Simulation summary

tantalum niobium telluride Ta$_2$Nb$_3$Te$_{10}$ [No. 164] by r2SCAN+D4 → enthalpy of formation -0.48 eV per atom
potassium iron sulfide KFe$_2$S$_2$ [No. 139] by hybrid DFT (HSE06) → calculated minimum direct band gap 1.45 eV
lanthanum selenide LaSe$_3$ [No. 221] by DFT-PBE → calculated band gap 0.00 eV
KMnBr$_2$Cl$_2$ [No. 148] by DFT-PBE → volumetric mass density 2.70 g/cm^3, decomposition energy ΔE$_d$ (compound minus competing phases) 27 meV atom⁻¹, cohesive energy per atom 2.92 eV per atom